Calculated properties

Formula  Space group  System  Method  Remark  log10 of the equilibrium association constant K = [XY]/([X][Y]) in dilute solution at 100 °C (pair and free-solute concentrations per host atom)  log10 of the equilibrium association constant K = [XY]/([X][Y]) in dilute solution at 400 °C (pair and free-solute concentrations per host atom)
Mo (molybdenum)  Im-3m, No. 229  B-H pair (interstitial B and interstitial H), 108-atom host supercell  RPBE on rescaled r2SCAN geometries  not checked against measurements; only an order of magnitude, with no vibrational entropy  1.8  1.3
Ru (ruthenium)  P63/mmc, No. 194  Ti-O pair (Ti on Ru's site and interstitial O), 96-atom host supercell  PBEsol on rescaled r2SCAN geometries  not checked against measurements; only an order of magnitude, with no vibrational entropy  14.5  8.3
Al  Fm-3m  Ru-Ru pair (Ru on Al's site), 108-site supercell  RPBE on rescaled r2SCAN geometries  not checked against measurements; the interaction reaches far, so further shells and periodic images may matter; may not be converged with the k-mesh; only an order of magnitude, with no vibrational entropy  2.2  1.8
Cu (copper)  Fm-3m, No. 225  Al-Mo pair (Al on Cu's site and Mo on Cu's site), 108-atom host supercell  RPBE on rescaled r2SCAN geometries  not checked against measurements; may not be converged with the k-mesh; only an order of magnitude, with no vibrational entropy  3.1  2.4